According to GW (G₀W₀@r²SCAN), NaHSO4 (P21/c) has a theoretical smallest direct band-gap energy Eg,dir of 9.82 eV, a Z_VBM of 0.82 and a CBM quasiparticle weight Z of 0.88.
According to DFT (r2SCAN), Hf₆CrAl₂ (P6̄2m) has a largest sphere-integrated spin magnetisation of 2.53 μB.
According to r²SCAN+rVV10, K6AtCl5 (C2/m) has a formation enthalpy of -2.13 eV per atom.
At the DFT (r2SCAN) level, TaVAl (Imma) shows a fractional change in magnetic moment per fractional change in volume of 10.3 and a bulk modulus of elasticity of 170 GPa.
At the DFT (r2SCAN) level, Mg6Ag2In (Immm) shows a formation enthalpy of -0.11 eV per atom.
At the r²SCAN+rVV10 level, C₁₈H₁₄O₂S₂ (P1̄) shows a magnitude of CQ(S) of 27.0 MHz and a highest S NQR frequency of 14.5 MHz.
At the DFT (r2SCAN) level, Ba₂ThF₈ (I4/mmm) shows a barium 5p occupation number per atom of 5.9, a DOS-weighted average of E − E_VBM over occupied Ba 5p states of -8.23 eV, a thorium 6d occupation number per atom of 1.1, a DOS-weighted average of E − E_VBM over occupied Th 6d states of -1.97 eV, a thorium 5f occupation number per atom of 0.6 and a DOS-weighted average of E − E_VBM over occupied Th 5f states of -1.03 eV.
At the DFT (r2SCAN) level, Ti₄NbZn₃ (Pmmm) shows a titanium 3d occupation number per atom of 3.1, an EF-referenced center of mass of the occupied Ti 3d partial DOS of -1.34 eV, a niobium 4d occupation number per atom of 4.6, an EF-referenced center of mass of the occupied Nb 4d partial DOS of -1.64 eV, a zinc 3d occupation number per atom of 9.9 and an EF-referenced center of mass of the occupied Zn 3d partial DOS of -7.22 eV.
At the DFT (r2SCAN) level, Ga₃Ge (I4/mmm) shows a R at λ = 450 nm of 89 %, a R at λ = 550 nm of 89 %, a R at λ = 633 nm of 86 % and a R at λ = 650 nm of 86 %.
According to DFT (r2SCAN), La₂Si₃O₉ (P6₃/m) has an electron effective mass of 4.00 m₀.
At the DFT (r2SCAN) level, Y₂RhIr₃Si₄ (P4̄m2) shows an unscreened intraband plasma energy of 4.10 eV, a minimum principal-axis bare plasma energy ħω_p,min of 3.72 eV, a solar absorptivity of the opaque material of 46 %, a light transmittance τv of a 10 nm layer of 31 % and a mean interband ε″ (800–2500 nm) of 25.
At the r²SCAN+rVV10 level, PbIn₂SnCl₆ (R3) shows an energy separation between the two highest valence bands of 0.06 eV.
According to DFT (r2SCAN), Ti₆Nb₂Pd (P1̄) has an orbital-resolved DOS at EF for Ti 3d (eV⁻¹ per Ti atom) of 1.24, an orbital-resolved DOS at EF for Nb 4d (eV⁻¹ per Nb atom) of 0.87 and an orbital-resolved DOS at EF for Pd 4d (eV⁻¹ per Pd atom) of 0.20.
At the r²SCAN+U level, BaVWO₆ (C2) shows a formation enthalpy of -2.65 eV per atom.
According to DFT (r2SCAN), Fe₃Ni₃Rh₂ (Pmmm) has an orbital-resolved DOS at EF for Fe 3d (eV⁻¹ per Fe atom) of 0.63, an orbital-resolved DOS at EF for Ni 3d (eV⁻¹ per Ni atom) of 0.53 and an orbital-resolved DOS at EF for Rh 4d (eV⁻¹ per Rh atom) of 0.47.
At the DFT (r2SCAN) level, Sc₅BSe₄ (I4/m) shows a mean atoms-in-molecules (AIM) charge on Sc of 1.62 e, a mean atoms-in-molecules (AIM) charge on B of -2.31 e and a mean atoms-in-molecules (AIM) charge on Se of -1.45 e.
At the DFT (r2SCAN) level, Ta2RhPd (I4/mmm) shows a modulus of rigidity (G) of 80.5 GPa, a Young modulus of 217 GPa, a Poisson's ratio of 0.35, a volumetric mass density of 15 g/cc, a bulk modulus of elasticity of 240 GPa and an elastic anisotropy (universal index) of 3.4.
At the r²SCAN+rVV10 level, Tl₉YSe₆ (I4/m) shows a volume of 28.6 Å3/atom.
According to DFT (r2SCAN), CaRhGe (P4/nmm) has a mean Bader atomic volume of calcium of 14.9 Å^3, a mean Bader atomic volume of rhodium of 19.3 Å^3 and a mean Bader atomic volume of germanium of 26.4 Å^3.
At the DFT (r2SCAN) level, VFe₄Rh (Cmmm) shows a compression modulus of 173 GPa.
At the DFT (r2SCAN) level, V₃Mn₂Rh (P4/mmm) shows a vanadium 3d occupation number per atom of 3.9, an EF-referenced center of mass of the occupied V 3d partial DOS of -2.14 eV, a manganese 3d occupation number per atom of 5.8, an EF-referenced center of mass of the occupied Mn 3d partial DOS of -2.67 eV, a rhodium 4d occupation number per atom of 8.3 and an EF-referenced center of mass of the occupied Rh 4d partial DOS of -3.55 eV.
According to DFT (r2SCAN), Rb₄PoO₄ (P1̄) has a mean atoms-in-molecules (AIM) charge on Rb of 0.82 e, a mean atoms-in-molecules (AIM) charge on Po of 2.02 e and a mean atoms-in-molecules (AIM) charge on O of -1.32 e.
At the DFT (r2SCAN) level, Cr₂CoPd₉ (P4/mmm) shows a bare plasma frequency ωpl of 3.34 eV, an rms electron group velocity at EF of 2.26 ×10⁵ m/s, a ρλ of 12.1 ×10⁻¹⁶ Ω m², a minimum plasma frequency of 2.46 eV, a largest intraband plasma frequency of 3.70 eV and a product of resistivity and electron mean free path along the most favourable axis of 10.5 ×10⁻¹⁶ Ω m².
At the r²SCAN+U shifted to the HSE06 gap level, NaMoF₄ (P2₁/c) shows a static index of refraction (electronic only) of 1.54, a high-frequency dielectric constant of 2.36, a n at 589 nm of 1.55, a long-wavelength birefringence of 0.024, a 589 nm birefringence of 0.024 and a νd of 48.
At the hybrid DFT (HSE06) level, Mg₂FeNb₂O₈ (C2/c) shows a theoretical smallest direct band-gap energy Eg,dir of 2.75 eV.
At the r²SCAN+U shifted to the HSE06 gap level, Li3FeF6 (Pna21) shows a RI at 589 nm (along a) of 1.46, a RI at 589 nm (along b) of 1.48 and a nc(589 nm) of 1.49.
According to DFT (r2SCAN), LaPdZn3 (P63/mmc) has a zinc 3d occupation number per atom of 10 and an EF-referenced center of mass of the occupied Zn 3d partial DOS of -7.38 eV.
At the r²SCAN shifted to the HSE06 gap level, SrLaReN4 (P21/m) shows a n(589 nm) nearly ⊥ ab of 2.44, a RI at 589 nm (along b) of 2.45 and a principal refractive index at 589 nm (3° from a) of 2.58.
At the r²SCAN+rVV10 level, KNaZnTe2 (C2/c) shows a magnitude of CQ(Na) of 0.811 MHz, a highest Na NQR frequency of 0.426 MHz, an electric field gradient Vzz at Zn of -2.17 ×10²¹ V/m², an electric field gradient asymmetry η at the zinc nucleus of 0.51, a magnitude of CQ(Zn) of 6.40 MHz and a highest Zn NQR frequency of 1.84 MHz.
At the DFT (r2SCAN) level, CeNiZn (P-62m) shows an orbital-resolved DOS at EF for Ce 5d (eV⁻¹ per Ce atom) of 0.68, an orbital-resolved DOS at EF for Ce 4f (eV⁻¹ per Ce atom) of 1.78, an orbital-resolved DOS at EF for Ni 3d (eV⁻¹ per Ni atom) of 0.22 and an orbital-resolved DOS at EF for Zn 3d (eV⁻¹ per Zn atom) of 0.012.
According to r²SCAN+rVV10, LaSbS2Br2 (P21/c) has an electron effective mass of 3.00 m₀.
According to DFT (r2SCAN), SrAl₂GeO₆ (C2/c) has a compression modulus of 58 GPa.